Simulation summary

## interstitially incorporated Zn in amorphous TiB2, relaxation started from the biggest holes in the network, averaged over sites
RPBE on r2SCAN geometries results
remark: the same calculation in r2SCAN missed its lab check; a learned potential made the glass; the glass settled further at some sites; single hops understate the barrier to diffusion
lowest barrier for a single hop: 1.80 eV

## interstitially incorporated Y in amorphous W4N, relaxation started from the biggest holes in the network, averaged over sites
r²SCAN results
remark: this method missed its lab check; a learned potential made the glass; single hops understate the barrier to diffusion
lowest barrier for a single hop: 2.59 eV
insertion energy at the transition state of the easiest hop, with respect to bulk Y: 2.91 eV

## interstitially incorporated Re in amorphous Ta75Si25, relaxation started from the biggest holes in the network, averaged over sites
r²SCAN results
remark: this method missed its lab check; a learned potential made the glass; some hops don't start from their lowest state; single hops understate the barrier to diffusion
lowest barrier for a single hop: 1.03 eV
insertion energy at the transition state of the easiest hop, with respect to bulk Re: 2.10 eV

## interstitially incorporated K in amorphous Ir45Ta55, relaxation started from the biggest holes in the network, averaged over sites
r²SCAN results
remark: this method missed its lab check; a learned potential made the glass; single hops understate the barrier to diffusion
lowest barrier for a single hop: 2.33 eV

## interstitially incorporated Ag in amorphous Zr41Si11N48, relaxation started from the biggest holes in the network, averaged over sites
PBEsol on r2SCAN geometries results
remark: the same calculation in r2SCAN missed its lab check; a learned potential made the glass; single hops understate the barrier to diffusion
lowest barrier for a single hop: 0.91 eV
insertion energy at the transition state of the easiest hop, with respect to bulk Ag: 1.78 eV

## interstitially incorporated B in amorphous Cu50Ta50, relaxation started from the biggest holes in the network, averaged over sites
RPBE on r2SCAN geometries results
remark: the same calculation in r2SCAN missed its lab check; a learned potential made the glass; single hops understate the barrier to diffusion
lowest barrier for a single hop: 0.82 eV

## interstitially incorporated Be in amorphous W50Si20N30, relaxation started from the biggest holes in the network, averaged over sites
PBEsol on r2SCAN geometries results
remark: the same calculation in r2SCAN missed its lab check; a learned potential made the glass; single hops understate the barrier to diffusion
lowest barrier for a single hop: 0.98 eV
insertion energy at the transition state of the easiest hop, with respect to bulk Be: 0.49 eV

## an extra Be atom in amorphous W39Si23N38, relaxed from the largest voids, mean over sites
RPBE on r2SCAN geometries results
remark: the same calculation in r2SCAN missed its lab check; a learned potential made the glass; the glass settled further at some sites; single hops understate the barrier to diffusion
lowest barrier for a single hop: 0.92 eV
insertion energy at the transition state of the easiest hop, with respect to bulk Be: 0.31 eV

## interstitially incorporated W in amorphous Ru46W28N26, relaxation started from the biggest holes in the network, averaged over sites
RPBE on r2SCAN geometries results
remark: the same calculation in r2SCAN missed its lab check; a learned potential made the glass; single hops understate the barrier to diffusion
lowest barrier for a single hop: 1.47 eV
insertion energy at the transition state of the easiest hop, with respect to bulk W: 1.97 eV

## interstitially incorporated Li in amorphous TiB2, relaxation started from the biggest holes in the network, averaged over sites
RPBE on r2SCAN geometries results
remark: the same calculation in r2SCAN missed its lab check; a learned potential made the glass; the glass settled further at some sites; some hops end in hardly any well; single hops understate the barrier to diffusion
lowest barrier for a single hop: 1.87 eV
insertion energy at the transition state of the easiest hop, with respect to bulk Li: 1.67 eV

## an extra Mg atom in amorphous Ru50Ti50, relaxed from the largest voids, mean over sites
PBEsol on r2SCAN geometries results
remark: the same calculation in r2SCAN missed its lab check; a learned potential made the glass; single hops understate the barrier to diffusion
lowest barrier for a single hop: 0.75 eV

## interstitially incorporated Nb in amorphous Pd80Si20, relaxation started from the biggest holes in the network, averaged over sites
PBEsol on r2SCAN geometries results
remark: the same calculation in r2SCAN missed its lab check; a learned potential made the glass; other atoms move most in some hops; single hops understate the barrier to diffusion
lowest barrier for a single hop: 1.05 eV

## an extra Bi atom in amorphous TaC, relaxed from the largest voids, mean over sites
PBEsol on r2SCAN geometries results
remark: the same calculation in r2SCAN missed its lab check; a learned potential made the glass; the glass settled further at some sites; single hops understate the barrier to diffusion
lowest barrier for a single hop: 2.99 eV
insertion energy at the transition state of the easiest hop, with respect to bulk Bi: 4.76 eV

## interstitially incorporated Y in amorphous Mo2C, relaxation started from the biggest holes in the network, averaged over sites
PBEsol on r2SCAN geometries results
remark: the same calculation in r2SCAN missed its lab check; a learned potential made the glass; single hops understate the barrier to diffusion
lowest barrier for a single hop: 4.55 eV
insertion energy at the transition state of the easiest hop, with respect to bulk Y: 5.40 eV

## interstitially incorporated Nb in amorphous Ta50Si20N30, relaxation started from the biggest holes in the network, averaged over sites
r²SCAN results
remark: this method missed its lab check; a learned potential made the glass; single hops understate the barrier to diffusion
lowest barrier for a single hop: 1.77 eV

## an extra Au atom in amorphous Ta4N, relaxed from the largest voids, mean over sites
r²SCAN results
remark: this method missed its lab check; a learned potential made the glass; other atoms move most in some hops; some hops don't start from their lowest state; single hops understate the barrier to diffusion
lowest barrier for a single hop: 2.31 eV
insertion energy at the transition state of the easiest hop, with respect to bulk Au: 1.87 eV

## an extra Sb atom in amorphous W36Si14N50, relaxed from the largest voids, mean over sites
r²SCAN results
remark: this method missed its lab check; a learned potential made the glass; some hops end in hardly any well; other atoms move most in some hops; the glass settled further at some sites; single hops understate the barrier to diffusion
lowest barrier for a single hop: 2.09 eV
insertion energy at the transition state of the easiest hop, with respect to bulk Sb: 3.44 eV

## interstitially incorporated Li in amorphous Mo2C, relaxation started from the biggest holes in the network, averaged over sites
PBEsol on r2SCAN geometries results
remark: the same calculation in r2SCAN missed its lab check; a learned potential made the glass; single hops understate the barrier to diffusion
lowest barrier for a single hop: 1.36 eV
insertion energy at the transition state of the easiest hop, with respect to bulk Li: 1.88 eV

## interstitially incorporated Na in amorphous Ni60Nb40, relaxation started from the biggest holes in the network, averaged over sites
r²SCAN results
remark: this method missed its lab check; a learned potential made the glass; single hops understate the barrier to diffusion
lowest barrier for a single hop: 2.06 eV

## interstitially incorporated Si in amorphous Ta39Al14N47, relaxation started from the biggest holes in the network, averaged over sites
r²SCAN results
remark: this method missed its lab check; a learned potential made the glass; some hops end in hardly any well; single hops understate the barrier to diffusion
lowest barrier for a single hop: 1.24 eV
insertion energy at the transition state of the easiest hop, with respect to bulk Si: 2.92 eV

## interstitially incorporated K in amorphous Ti38B25N37, relaxation started from the biggest holes in the network, averaged over sites
PBEsol on r2SCAN geometries results
remark: the same calculation in r2SCAN missed its lab check; a learned potential made the glass; other atoms move most in some hops; single hops understate the barrier to diffusion
lowest barrier for a single hop: 2.43 eV
insertion energy at the transition state of the easiest hop, with respect to bulk K: 4.79 eV

## an extra Pd atom in amorphous Mo2C, relaxed from the largest voids, mean over sites
PBEsol on r2SCAN geometries results
remark: the same calculation in r2SCAN missed its lab check; a learned potential made the glass; other atoms move most in some hops; some hops don't start from their lowest state; single hops understate the barrier to diffusion
lowest barrier for a single hop: 1.83 eV
insertion energy at the transition state of the easiest hop, with respect to bulk Pd: 3.09 eV

## interstitially incorporated Ga in amorphous Mo2C, relaxation started from the biggest holes in the network, averaged over sites
PBEsol on r2SCAN geometries results
remark: the same calculation in r2SCAN missed its lab check; a learned potential made the glass; single hops understate the barrier to diffusion
lowest barrier for a single hop: 1.47 eV
insertion energy at the transition state of the easiest hop, with respect to bulk Ga: 2.53 eV

## interstitially incorporated Au in amorphous Ni60Nb40, relaxation started from the biggest holes in the network, averaged over sites
PBEsol on r2SCAN geometries results
remark: the same calculation in r2SCAN missed its lab check; a learned potential made the glass; single hops understate the barrier to diffusion
lowest barrier for a single hop: 1.18 eV